{"formula": "NiP2", "sg": "P21/c", "xc": "DFT-LDA", "remark": "doubtful: it includes the strain energy of another functional's geometry", "energy relative to the pyrite phase [meV/atom]": 132.7}